DFT results

Calculations on AuCu (space group Pm-3m) with MACE-MPA-0 (machine-learned potential) yield an energy difference ΔE with respect to the I41/amd phase of -11.55 meV per atom.